When Ga4NP3 (Pm-3m) is calculated with LDA, the volume per atom is 15 Å3/atom.